First-principles data

Formula & System & Theory & Remark & Segregation energy from the same sort of site in bulk CoSi2 (negative if bound) (most stable site) [eV] \\
\hline
Mo_Co at the Σ5 (310)[001] STGB in fluorite-type CoSi$_2$ & segregant areal density 1.12 nm^-2 & r2SCAN & not checked against measurements; a lower structure may exist; a lower, rearranged form isn't counted & -2.14 \\